r2SCAN with HSE06 band edges gives H<sub>i</sub> in Li<sub>5</sub>TaO<sub>5</sub> (#12) a transition level above valence band (+1/-1) of 3.18 eV and a transition level below conduction band (+1/-1) of 2.18 eV.

r2SCAN+rVV10 with HSE06 band edges predicts that Al<sub>Cu</sub> in AgCuAl<sub>2</sub>Te<sub>4</sub> (#82) has a transition level above valence band (+2/0) of 1.16 eV, a transition level below conduction band (+2/0) of 0.96 eV, a transition level above valence band (0/-2) of 2.07 eV and a transition level below conduction band (0/-2) of 0.05 eV.